Simulation summary

r²SCAN run on wurtzite Al0.75Sc0.25N doped with 8.33% Ga on the cation sites, (0001) epitaxial film, +3% biaxial strain, alloy modeled by one Al32Sc12Ga4N48 SQS, polarization reversal of 48 formula units along the lowest path found without constraints (remark: not checked against measurements) finished: ΔEsw (switching barrier) = 56.1 meV per formula unit
DFT-LDA run on polar Pca2₁ phase of Hf0.5Zr0.5O2 with 3.12 cat.% C, fully relaxed, one Zr16Hf15CO64 SQS, uniform switching through the tetragonal P4_2/nmc structure (remark: not checked against measurements; the tetragonal structure is distorted) finished: ΔEsw (switching barrier) = 85.3 meV per formula unit, E_reversed − E_initial (dopants fixed in place) = -0.3 meV per formula unit, Psp (half the switching charge along c) = 53.9 μC/cm2